First-principles data

Within BEEF-vdW, Gd substituting for La in LaY2Ni4Zn2 [C2/m, monoclinic] (1 out of 4) is found to have a density of states within about 0.4 eV of the Fermi energy of 0.711 states/eV per atom, a spin polarization near the Fermi level of -2.10 %, a total magnetization of the cell of 7.179 Bohr magnetons and a maximum site-projected spin moment of 6.794 Bohr magnetons.
Mg5Zn [R32, rhombohedral] was studied in GGA-PBEsol (remark: doubtful), where its density of states within about 0.4 eV of the Fermi energy equals 0.336 states/eV per atom.
P substituting for C (site 2 of 2) in TiNbC [R3m, rhombohedral] (1 out of 8) was studied in GGA-PBEsol, where its density of states within about 0.4 eV of the Fermi energy equals 0.664 states/eV per atom.
Within HSE, a neutral Cu-on-Sn antisite (next to 2 Au, 2 Cu and 8 Pd) in Pd6AuCu2Sn3 [Pmmm, orthorhombic] (24-atom host supercell) is found to have a density of states within about 0.4 eV of the Fermi energy of 0.260 states/eV per atom.
Within r²SCAN+D3(BJ), HfTi2VSe8 [P2/m, monoclinic] is found to have a density of states within about 0.4 eV of the Fermi energy of 0.331 states/eV per atom, a spin polarization near the Fermi level of 58.44 % and a maximum site-projected spin moment of 1.476 Bohr magnetons.
A neutral Sc vacancy in LaSc2Ga2 [I4/mmm, tetragonal] (25-atom host supercell) was studied in r²SCAN+rVV10+SOC, where its density of states within about 0.4 eV of the Fermi energy equals 0.929 states/eV per atom.
A neutral Sr vacancy (next to 4 As, 2 P and 8 Pd) in Sr2Pd3AsP2 [Immm] (32-atom cell) was studied in rev-vdW-DF2, where its density of states within about 0.4 eV of the Fermi energy equals 0.440 states/eV per atom.
Within HSE12s, TiMo5Al2 [P-4m2, tetragonal] is found to have a density of states within about 0.4 eV of the Fermi energy of 0.451 states/eV per atom.
Within GFN1-xTB (tight binding), Sb substituting for Ti in TiS [P63/mmc, hexagonal] (1 out of 18) is found to have a density of states within about 0.4 eV of the Fermi energy of 3.174 states/eV per atom.
Within GGA-PBEsol, Si substituting for Co in L21 FeCo2Ga (1 out of 16) is found to have a density of states within about 0.4 eV of the Fermi energy of 0.627 states/eV per atom, a spin polarization near the Fermi level of -35.71 %, a total magnetization of the cell of 40.08 Bohr magnetons and a maximum site-projected spin moment of 2.798 Bohr magnetons.
Zr2WCr2Mo [C2/m, monoclinic] was studied in LDA, where its density of states within about 0.4 eV of the Fermi energy equals 0.742 states/eV per atom.
Within WC, Ba2Y4Se3S3 [C2/m, monoclinic] is found to have a density of states within about 0.4 eV of the Fermi energy of 0.397 states/eV per atom.
W substituting for vanadium in AlB2-type VB2 [P6/mmm, hexagonal] (x_W = 25%) was studied in optB88-vdW, where its density of states within about 0.4 eV of the Fermi energy equals 0.433 states/eV per atom.
Within GGA-PBEsol, Ta substituting for Nb in NbFeIr2 [P4/mmm, tetragonal] (1 out of 8) is found to have a density of states within about 0.4 eV of the Fermi energy of 0.769 states/eV per atom, a spin polarization near the Fermi level of -30.03 %, a total magnetization of the cell of 7.679 Bohr magnetons and a maximum site-projected spin moment of 1.221 Bohr magnetons.
Within HSE, BaPtAl6 [P4/mmm] is found to have a density of states within about 0.4 eV of the Fermi energy of 0.245 states/eV per atom.
Within GGA-PBEsol, Sr4Hf3TiO11 [Pm] is found to have a density of states within about 0.4 eV of the Fermi energy of 0.238 states/eV per atom and an E_mix (ref. Sr4Ti4O11 and Sr4Hf4O11, both Pmm2) of 7.689 meV per atom.